DFT results

Crystal	Symmetry	Theory	Result
Na2SrThBr8	P2/m	r2SCAN+rVV10	mean Bader atomic volume of sodium 9.8 Å3; mean Bader atomic volume of strontium 19.8 Å3; mean Bader atomic volume of thorium 21.3 Å3; mean Bader atomic volume of bromine 43.1 Å3
C₁₈H₃₈N₄O₈	P1̄, #2	HSE06	calculated electronic band gap 6.70 eV
Ga₂Ca₂BaGe₂	Immm, #71	r2SCAN	reflectance at 450 nm 45 %; reflectance at 550 nm 43 %; reflectance at 633 nm 40 %; reflectance at 650 nm 40 %
La8P3Te3S	R-3m	r2SCAN+rVV10	stiffness coefficient c11 110 GPa; stiffness coefficient c12 33.1 GPa; stiffness coefficient c13 48.0 GPa; stiffness coefficient c33 90.0 GPa; stiffness coefficient c44 48.6 GPa; stiffness coefficient c14 -21.0 GPa